With scalar-relativistic ωB97M-V, we obtain for an isolated B⁰–Ne⁰ atom pair (lowest-energy electronic solution found, vs. two non-interacting atoms) (remark: not checked against measurements) an interaction energy (1.2 Å apart) of 4.619 eV, an interaction energy (1.3 Å apart) of 3.345 eV, an interaction energy (1.4 Å apart) of 2.499 eV, an interaction energy (1.5 Å apart) of 1.894 eV, an interaction energy (1.6 Å apart) of 1.437 eV and an interaction energy (1.8 Å apart) of 0.808 eV.

With scalar-relativistic r²SCAN, we obtain for an isolated pair of neutral Ta and Pt atoms (lowest electronic state found, relative to the separate atoms) (remark: not checked against measurements) an interaction energy (1 Å apart) of 288.6 eV.

Calculations on an isolated Cd⁰–La⁰ atom pair (lowest-energy electronic solution found, vs. two non-interacting atoms) with scalar-relativistic r²SCAN (remark: not checked against measurements) yield an interaction energy (0.35 Å apart) of 9736.1 eV, an interaction energy (0.4 Å apart) of 6795.6 eV, an interaction energy (0.45 Å apart) of 4878.2 eV, an interaction energy (0.5 Å apart) of 3586.2 eV, an interaction energy (0.6 Å apart) of 1985.3 eV and an interaction energy (0.7 Å apart) of 1163.7 eV.

With scalar-relativistic r²SCAN, we obtain for an isolated Mg⁰–Ga⁰ atom pair (lowest-energy electronic solution found, vs. two non-interacting atoms) (remark: not checked against measurements) an interaction energy (0.2 Å apart) of 7113.8 eV, an interaction energy (0.25 Å apart) of 4517.8 eV, an interaction energy (0.3 Å apart) of 2955.5 eV, an interaction energy (0.35 Å apart) of 2003.2 eV, an interaction energy (0.4 Å apart) of 1399.6 eV and an interaction energy (0.45 Å apart) of 1005.2 eV.

With scalar-relativistic LDA, we obtain for an isolated Al⁰–Sn⁰ atom pair (lowest-energy electronic solution found, vs. two non-interacting atoms) (remark: not checked against measurements) an interaction energy (0.2 Å apart) of 11455.6 eV, an interaction energy (0.25 Å apart) of 7050.4 eV, an interaction energy (0.3 Å apart) of 4681.9 eV, an interaction energy (0.35 Å apart) of 3261.4 eV, an interaction energy (0.45 Å apart) of 1656.8 eV and an interaction energy (0.5 Å apart) of 1219.9 eV.

With scalar-relativistic CCSD(T), we obtain for an isolated Ni⁰–Rh⁰ atom pair (lowest-energy electronic solution found, vs. two non-interacting atoms) (remark: not checked against measurements) an interaction energy (1.3 Å apart) of 25.38 eV, an interaction energy (1.4 Å apart) of 14.61 eV, an interaction energy (1.5 Å apart) of 7.892 eV, an interaction energy (1.6 Å apart) of 3.502 eV and an interaction energy (2 Å apart) of -1.562 eV.

With scalar-relativistic PBE0, we obtain for an isolated pair of neutral Al and Nb atoms (lowest electronic state found, relative to the separate atoms) (remark: not checked against measurements) an interaction energy (0.5 Å apart) of 1060.6 eV, an interaction energy (0.6 Å apart) of 591.0 eV, an interaction energy (0.7 Å apart) of 357.9 eV, an interaction energy (0.8 Å apart) of 232.2 eV, an interaction energy (0.9 Å apart) of 155.7 eV and an interaction energy (1 Å apart) of 104.4 eV.

Calculations on an isolated N⁰–Ti⁰ atom pair (lowest-energy electronic solution found, vs. two non-interacting atoms) with scalar-relativistic ωB97M-V (remark: not checked against measurements) yield an interaction energy (1.4 Å apart) of -3.848 eV.

With scalar-relativistic CCSD(T), we obtain for an isolated pair of neutral Si and Te atoms (lowest electronic state found, relative to the separate atoms) (remark: not checked against measurements) an interaction energy (0.7 Å apart) of 493.9 eV, an interaction energy (0.8 Å apart) of 301.4 eV, an interaction energy (0.9 Å apart) of 189.1 eV, an interaction energy (1 Å apart) of 123.0 eV, an interaction energy (1.1 Å apart) of 82.21 eV and an interaction energy (1.2 Å apart) of 55.52 eV.

With scalar-relativistic MP2, we obtain for an isolated Co⁰–Os⁰ atom pair (lowest-energy electronic solution found, vs. two non-interacting atoms) (remark: not checked against measurements; lacks spin-orbit coupling, which matters here; less sure, as one determinant describes the pair poorly) an interaction energy (1.8 Å apart) of 0.202 eV and an interaction energy (2 Å apart) of -1.737 eV.

With scalar-relativistic PBE0, we obtain for an isolated Zn⁰–Ba⁰ atom pair (lowest-energy electronic solution found, vs. two non-interacting atoms) (remark: not checked against measurements) an interaction energy (1.3 Å apart) of 51.65 eV, an interaction energy (1.4 Å apart) of 35.62 eV, an interaction energy (1.5 Å apart) of 24.84 eV, an interaction energy (1.6 Å apart) of 17.53 eV, an interaction energy (1.8 Å apart) of 9.086 eV and an interaction energy (2 Å apart) of 4.943 eV.

With scalar-relativistic PBE0, we obtain for an isolated pair of neutral Ti and Rb atoms (lowest electronic state found, relative to the separate atoms) (remark: not checked against measurements) an interaction energy (1.2 Å apart) of 59.47 eV, an interaction energy (1.3 Å apart) of 40.48 eV, an interaction energy (1.4 Å apart) of 27.63 eV, an interaction energy (1.5 Å apart) of 18.89 eV, an interaction energy (1.6 Å apart) of 12.88 eV and an interaction energy (1.8 Å apart) of 5.948 eV.